First-principles data

As on Te's site in Be2PoTe in Pna21 was studied in the study of a defect (r²SCAN, against HSE06's band edges), where its defect formation energy E<sub>f</sub> (E<sub>F</sub> at midgap, most favorable chemical potentials) equals -0.40 eV.
Ni incorporated on the Cu sublattice (Ni<sub>Cu</sub>) in Al<sub>2</sub>CuLiTe<sub>4</sub> in I-4 was studied in the study of a defect (r²SCAN+rVV10, against HSE06's band edges), where its defect formation energy E<sub>f</sub> (E<sub>F</sub> at midgap, most favorable chemical potentials) equals 0.78 eV.
Within the study of a defect (r²SCAN, against HSE06's band edges, with one trapped carrier's self-interaction removed), Ga incorporated on the Ge sublattice (Ga<sub>Ge</sub>) in GeLi<sub>2</sub>S<sub>4</sub>Zn in Pc is found to have a defect formation energy E<sub>f</sub> (E<sub>F</sub> at midgap, most favorable chemical potentials) of 0.11 eV.
Within the study of a defect (r²SCAN, against HSE06's band edges, with one trapped carrier's self-interaction removed), N on O's site in Cu2Ta4O11 in C2/c is found to have a defect formation energy E<sub>f</sub> (E<sub>F</sub> at midgap, most favorable chemical potentials) of 3.20 eV.
Within the study of a defect (r²SCAN+rVV10, against HSE06's band edges), a Te monovacancy (V<sub>Te</sub>) in Bi<sub>2</sub>Sr<sub>9</sub>Te<sub>6</sub> in P2<sub>1</sub>/c is found to have a defect formation energy E<sub>f</sub> (E<sub>F</sub> at midgap, most favorable chemical potentials) of 0.47 eV.
The Cu interstitial (Cu<sub>i</sub>) in Ba<sub>4</sub>Ga<sub>2</sub>O<sub>7</sub> in P2<sub>1</sub>/c was studied in the study of a defect (r²SCAN, against HSE06's band edges), where its defect formation energy E<sub>f</sub> (E<sub>F</sub> at midgap, most favorable chemical potentials) equals 1.28 eV and its formation energy of interstitial Cu at mid-gap, referenced to elemental Cu equals 1.28 eV.
Sc on Si's site in Al7Si16BC16N8 in P3m1 was studied in the study of a defect (r²SCAN, against HSE06's band edges), where its defect formation energy E<sub>f</sub> (E<sub>F</sub> at midgap, most favorable chemical potentials) equals 3.05 eV.
Within the study of a defect (r²SCAN, against HSE06's band edges), the H interstitial (H<sub>i</sub>) in As<sub>2</sub>Ca<sub>2</sub>TeZn<sub>2</sub> in R-3m is found to have a defect formation energy E<sub>f</sub> (E<sub>F</sub> at midgap, most favorable chemical potentials) of 1.76 eV.
Within the study of a defect (r²SCAN+rVV10, against HSE06's band edges, with one trapped carrier's self-interaction removed), Li incorporated on the Mg sublattice (Li<sub>Mg</sub>) in Br<sub>36</sub>HfMg<sub>6</sub>Pd<sub>5</sub> in P321 is found to have a defect formation energy E<sub>f</sub> (E<sub>F</sub> at midgap, most favorable chemical potentials) of 0.85 eV.
Within the study of a defect (r²SCAN, against HSE06's band edges, with one trapped carrier's self-interaction removed), N incorporated on the O sublattice (N<sub>O</sub>) in La<sub>2</sub>O<sub>5</sub>S<sub>2</sub>Zr<sub>2</sub> in I4/mmm is found to have a defect formation energy E<sub>f</sub> (E<sub>F</sub> at midgap, most favorable chemical potentials) of 0.98 eV.
Within the study of a defect (r²SCAN, against HSE06's band edges), F incorporated on the O sublattice (F<sub>O</sub>) in Al<sub>2</sub>O<sub>7</sub>Si<sub>2</sub> in P-1 is found to have a defect formation energy E<sub>f</sub> (E<sub>F</sub> at midgap, most favorable chemical potentials) of 0.63 eV.
Within the study of a defect (r²SCAN, against HSE06's band edges), the Cu interstitial (Cu<sub>i</sub>) in orthorhombic yttrium orthoaluminate is found to have a defect formation energy E<sub>f</sub> (E<sub>F</sub> at midgap, most favorable chemical potentials) of 6.23 eV and a formation energy of interstitial Cu at mid-gap, referenced to elemental Cu of 6.23 eV.
Ba incorporated on the K sublattice (Ba<sub>K</sub>) in AcF<sub>5</sub>K<sub>2</sub> in Cmcm was studied in the study of a defect (r²SCAN, against HSE06's band edges, with one trapped carrier's self-interaction removed), where its defect formation energy E<sub>f</sub> (E<sub>F</sub> at midgap, most favorable chemical potentials) equals -2.21 eV.
Within the study of a defect (r²SCAN, against HSE06's band edges), the H interstitial (H<sub>i</sub>) in AsDyOZn in P4/nmm is found to have a defect formation energy E<sub>f</sub> (E<sub>F</sub> at midgap, most favorable chemical potentials) of 1.80 eV.
Within the study of a defect (r²SCAN+rVV10, against HSE06's band edges, with one trapped carrier's self-interaction removed), Sn incorporated on the Bi sublattice (Sn<sub>Bi</sub>) in Bi<sub>2</sub>MgS<sub>4</sub> in C2/m is found to have a defect formation energy E<sub>f</sub> (E<sub>F</sub> at midgap, most favorable chemical potentials) of 0.30 eV.
Within the study of a defect (r²SCAN, against HSE06's band edges, with one trapped carrier's self-interaction removed), Mg incorporated on the Sc sublattice (Mg<sub>Sc</sub>) in Ba<sub>3</sub>O<sub>9</sub>Sc<sub>4</sub> in R-3 is found to have a defect formation energy E<sub>f</sub> (E<sub>F</sub> at midgap, most favorable chemical potentials) of -0.55 eV.
Within the study of a defect (r²SCAN+rVV10, against HSE06's band edges), the H interstitial (H<sub>i</sub>) in AlCuHgTe<sub>4</sub>Zn in I-4 is found to have a defect formation energy E<sub>f</sub> (E<sub>F</sub> at midgap, most favorable chemical potentials) of 1.90 eV.
The H interstitial (H<sub>i</sub>) in SeTeTlY in P6<sub>3</sub>mc was studied in the study of a defect (r²SCAN+rVV10, against HSE06's band edges), where its defect formation energy E<sub>f</sub> (E<sub>F</sub> at midgap, most favorable chemical potentials) equals 1.16 eV.
The H interstitial (H<sub>i</sub>) in As<sub>4</sub>Ga<sub>2</sub>MgSi in I-42m was studied in the study of a defect (r²SCAN, against HSE06's band edges), where its defect formation energy E<sub>f</sub> (E<sub>F</sub> at midgap, most favorable chemical potentials) equals 1.81 eV.
The H interstitial (H<sub>i</sub>) in As<sub>4</sub>Cu<sub>4</sub>S<sub>3</sub>SeSi<sub>4</sub> in Pm was studied in the study of a defect (r²SCAN, against HSE06's band edges), where its defect formation energy E<sub>f</sub> (E<sub>F</sub> at midgap, most favorable chemical potentials) equals 1.61 eV.
Within the study of a defect (r²SCAN+rVV10, against HSE06's band edges), the H interstitial (H<sub>i</sub>) in AgCdInSe<sub>3</sub> in Cm is found to have a defect formation energy E<sub>f</sub> (E<sub>F</sub> at midgap, most favorable chemical potentials) of 1.15 eV.
K incorporated on the Ba sublattice (K<sub>Ba</sub>) in Ba<sub>2</sub>InO<sub>6</sub>Sb in Fm-3m was studied in the study of a defect (r²SCAN, against HSE06's band edges, with one trapped carrier's self-interaction removed), where its defect formation energy E<sub>f</sub> (E<sub>F</sub> at midgap, most favorable chemical potentials) equals 0.91 eV.
Within the study of a defect (r²SCAN+rVV10, against HSE06's band edges), interstitial H in W2MoCl6 in Cmce is found to have a defect formation energy E<sub>f</sub> (E<sub>F</sub> at midgap, most favorable chemical potentials) of 2.18 eV.
Within the study of a defect (r²SCAN, against HSE06's band edges), As incorporated on the Se sublattice (As<sub>Se</sub>) in Be<sub>2</sub>SeTe in I-42d is found to have a defect formation energy E<sub>f</sub> (E<sub>F</sub> at midgap, most favorable chemical potentials) of 0.09 eV.
Within the study of a defect (r²SCAN+rVV10, against HSE06's band edges), the H interstitial (H<sub>i</sub>) in rhenium sulfide selenide (ReSeS) in P-1 is found to have a defect formation energy E<sub>f</sub> (E<sub>F</sub> at midgap, most favorable chemical potentials) of 1.92 eV.
Within the study of a defect (r²SCAN, against HSE06's band edges), Al incorporated on the Ti sublattice (Al<sub>Ti</sub>) in AgNdO<sub>6</sub>Ti<sub>2</sub> in Pmc2<sub>1</sub> is found to have a defect formation energy E<sub>f</sub> (E<sub>F</sub> at midgap, most favorable chemical potentials) of 0.06 eV.
The H interstitial (H<sub>i</sub>) in Cu<sub>2</sub>KRbTe<sub>2</sub> in Cm was studied in the study of a defect (r²SCAN, against HSE06's band edges, with one trapped carrier's self-interaction removed), where its defect formation energy E<sub>f</sub> (E<sub>F</sub> at midgap, most favorable chemical potentials) equals 0.93 eV.
The Cu interstitial (Cu<sub>i</sub>) in cubic pyrochlore scandium pyrogermanate was studied in the study of a defect (r²SCAN, against HSE06's band edges), where its defect formation energy E<sub>f</sub> (E<sub>F</sub> at midgap, most favorable chemical potentials) equals 3.70 eV and its formation energy of interstitial Cu at mid-gap, referenced to elemental Cu equals 3.70 eV.
Pt on Zn's site in Zn2PtO4 in P1 was studied in the study of a defect (r²SCAN, against HSE06's band edges), where its defect formation energy E<sub>f</sub> (E<sub>F</sub> at midgap, most favorable chemical potentials) equals 0.74 eV.
Mg incorporated on the Al sublattice (Mg<sub>Al</sub>) in AlBa<sub>2</sub>BiS<sub>4</sub>Se in Pnma was studied in the study of a defect (r²SCAN+rVV10, against HSE06's band edges), where its defect formation energy E<sub>f</sub> (E<sub>F</sub> at midgap, most favorable chemical potentials) equals 0.35 eV.
Within the study of a defect (r²SCAN, against HSE06's band edges, with one trapped carrier's self-interaction removed), Zn incorporated on the Ga sublattice (Zn<sub>Ga</sub>) in AgGa<sub>2</sub>LiO<sub>4</sub> in Pc is found to have a defect formation energy E<sub>f</sub> (E<sub>F</sub> at midgap, most favorable chemical potentials) of 0.84 eV.
Within the study of a defect (r²SCAN, against HSE06's band edges, with one trapped carrier's self-interaction removed), an Ag substitutional on Be in BeSe in P6_3mc is found to have a defect formation energy E<sub>f</sub> (E<sub>F</sub> at midgap, most favorable chemical potentials) of 0.20 eV.